Computed values

amorphous In-Ga oxide (In:Ga = 1:5), Ga atom (neighbours O at 1.83, 1.83 and 1.84 Å; H at 1.67 Å; nearest metal Ga at 2.98 Å; 1.67 Å from the defect) at an O vacancy holding one H (charge +1; as H on metal; the missing O was bonded to 3 Ga; nearest metals Ga at 1.9 Å, Ga at 2.2 Å, Ga at 2.5 Å, Ga at 3.4 Å and Ga at 3.4 Å) by LAK ΔSCF on r2SCAN geometries (remark: not checked against measurements; a learned potential made the glass; includes a lasting rearrangement of the glass; without the cell's charged background, about 0.2 eV higher per unit of positive charge) => core-level Ga 2p binding-energy shift (relative to its element's mean in the defect-free film) -0.06 eV
gallium mononitride (GaN), substitutional sulfur on the nitrogen site adjacent to substitutional magnesium on the gallium site (S_{N}–Mg_{Ga}), charge 0, atom: Ga with 3 N at 1.91 to 1.92 Å and 1 S at 2.23 Å, 2.2 Å from the defect by PBEsol ΔSCF on r2SCAN geometries (remark: such values missed their lab check, which had only other elements) => core-level Ga 2p binding-energy shift (relative to the perfect crystal) 0.32 eV
gallium monophosphide (GaP), vacant phosphorus site adjacent to substitutional tellurium on the phosphorus site (Va_{P}–Te_{P}), charge +2, atom: Ga with 2 P at 2.41 Å, 1 Ga at 2.80 Å and 1 Te at 2.82 Å, 1.8 Å from the defect by r2SCAN ΔSCF (remark: such values missed their lab check, which had only other elements; one k-point can split like atoms by about 0.3 eV) => core-level Ga 2p binding-energy shift (relative to the perfect crystal) 0.51 eV, initial-state part of the Ga 2p shift (relative to the perfect crystal) 0.61 eV, final-state (screening) part of the Ga 2p shift (relative to the perfect crystal) -0.10 eV